DFT results

Compound, Symmetry, Case, Functional, Result
BaIn4, "I4/mmm, #139", -, DFT-PBEsol, density of states within about 0.2 eV of the Fermi level 0.275 states/eV per atom
Cu3Fe, "P4/mmm, #123", "(110) facet, 7.2 Å slab", DFT-PBE, density of states within about 0.2 eV of the Fermi level 0.620 states/eV per atom; spin polarisation near the Fermi level -55.48 %; largest spin moment on one atom 2.870 μB